Calculated properties

Task: estimate the HSE06 result for V2Te9 in C2/c.
Answer: calculated energy band gap 0.8 eV

Task: estimate the r2SCAN result for tetragonal In₂Pd₈Se in #123.
Answer: interband ε2 at 3 eV 9.7 and interband ε2 at 5 eV 5.5

Task: estimate the r2SCAN result for orthorhombic SrEuO₄B in #62.
Answer: electron m* (∥ b) 8.0 m_0

Task: estimate the r2SCAN result for CuCrTiS4 in Imma.
Answer: modulus of rigidity 42.6 GPa, E-modulus 112 GPa, transverse contraction ratio 0.31, theoretical density 3.95 g/cm3, bulk modulus B 96.9 GPa and universal anisotropy factor AU 0.12
In experiments on CuCrTiS4 (spinel, Fd-3m), the density is 3.93 g/cm³ (X-ray density).

Task: estimate the r2SCAN result for tetragonal AuRuNb₂ in #123 (remark: metallic, and in good metals electrons carry most of the heat).
Answer: Pugh's ductility index (B/G) 2.35, longitudinal sound velocity vL 5.37 km s⁻¹, shear wave velocity 2.80 km s⁻¹, Debye velocity 3.13 km s⁻¹, T_Debye 368 K and minimum lattice thermal conductivity κ_min 0.95 W m⁻¹ K⁻¹

Task: estimate the r2SCAN result for tetragonal AgMg₄As₃O₁₂ in #122.
Answer: CBM effective mass 0.40 m_0

Task: estimate the r2SCAN result for Ba2ScOsO6 in Fm-3m.
Answer: number of electrons in occupied 5p states per Ba atom 5.9, normalized first moment of the occupied Ba 5p projected density of states about the VBM -11.81 eV, number of electrons in occupied 3d states per Sc atom 1.3, normalized first moment of the occupied Sc 3d projected density of states about the VBM -4.06 eV, number of electrons in occupied 5d states per Os atom 5.3 and normalized first moment of the occupied Os 5d projected density of states about the VBM -4.60 eV

Task: estimate the r²SCAN+rVV10 result for tetragonal AcNaOBr₂ in #129.
Answer: CBM effective mass 0.67 m_0

Task: estimate the r2SCAN result for tetragonal In₅CoPr in #123.
Answer: elastic modulus c11 125 GPa, elastic modulus c12 34.0 GPa, elastic modulus c13 40.6 GPa, elastic modulus c33 132 GPa, elastic modulus c44 34.6 GPa and elastic modulus c66 47.3 GPa

Q: What does r2SCAN give for rhombohedral Zn₉ZrHf₂ in #166?
A: The total DOS at the Fermi energy calculated with SOC is 0.49 per eV per atom and the cohesive energy with SOC is 2.84 eV atom⁻¹.

Q: What does r2SCAN give for rhombohedral Ga₂CoCa in #166?
A: The formation enthalpy is -0.3 eV atom⁻¹.

Task: estimate the r2SCAN result for tetragonal NbHfGe₂Sb₂ in #99.
Answer: number of electrons in occupied 5d states per Hf atom 3.3, normalized first moment of the occupied Hf 5d projected density of states about EF -2.55 eV, number of electrons in occupied 4d states per Nb atom 4.5, normalized first moment of the occupied Nb 4d projected density of states about EF -2.50 eV, number of electrons in occupied 4s states per Ge atom 1.3 and normalized first moment of the occupied Ge 4s projected density of states about EF -8.91 eV